First-principles data

According to r²SCAN+rVV10, a shorted capacitor of tetragonal (P4mm) PbZr0.5Ti0.5O3 (001) between TiC(001) electrodes (16 cation planes thick, ending in (Zr,Ti)O2 below and PbO above, ordered alloy, rock-salt TiC strained to fit the film, abrupt single-domain model, polarized away from the top interface) (remark: not checked against measurements; the electrode is strained by up to 7.7%) has an out-of-plane strain at the film center relative to bulk with the same in-plane lattice parameters of -1.1 %.